| crystal | space group | method | result |
|---|---|---|---|
| Ti3Ta3N | Fd-3m | r2SCAN meta-GGA | density of states at the Fermi energy including spin-orbit interaction 0.93 per eV per atom; E_coh (SOC) 6.20 eV atom⁻¹ |
| CaMg5Sn6 | C2/m | r2SCAN meta-GGA | density of states at the Fermi energy including spin-orbit interaction 0.26 per eV per atom |
| CaMgAu4 | P6/mmm | r2SCAN meta-GGA | density of states at the Fermi energy including spin-orbit interaction 0.35 per eV per atom |
| Sc2SbSe | P-6m2 | r2SCAN meta-GGA | density of states at the Fermi energy including spin-orbit interaction 0.45 per eV per atom |